Computed values

Calculations on an O atom (bonded to 1 In, 1 Ga and 1 Zn; to 1 Ga and 2 Zn without the defect; 2.88 Å from the defect) at interstitial H (charge -1; as H on metal; nearest metals Zn at 1.6 Å, In at 1.8 Å, Zn at 3.0 Å, Ga at 3.2 Å and In at 3.3 Å) in a-InGaZnO4 model prepared by cooling at 270 K/ps with DFT-r2SCAN (remark: not checked against measurements; a learned potential made the glass; usually not the lowest form at this charge; includes a lasting rearrangement of the glass; without the cell's charged background, about 0.2 eV higher per unit of positive charge; with the core hole its sign may differ) yield an initial-state contribution to the O 1s binding energy shift from the average over O atoms in the defect-free film of -0.63 eV and an initial-state oxygen 1s core-electron binding energy minus that of the same atom without the defect of 0.16 eV.